beryllium-doped GaSb containing 43 mol% GaAs, with a dopant concentration of 10^19.89 cm⁻³, grown at 700 °C and anion share 0.55 by r2SCAN => log10 of the holes per cm³ 19.89, log10 of the compensating charge per cm³ 13.34, log10 of the solubility per cm³ 20.50, supersaturation -0.335 eV